Simulation summary

Task: estimate the HSE06 result for Zr-site Al in m-ZrO₂ (charge 0, spin 1/2, about C1 symmetry, nucleus: Zr with 7 O at 2.03 to 2.34 Å, 2.34 Å from the atom with the most spin) (remark: a lower, rearranged state exists; the isotropic part is numerically unsure by about 3 MHz; the isotropic part lacks core polarization).
Answer: isotropic ⁹¹Zr HFCC 9.01 MHz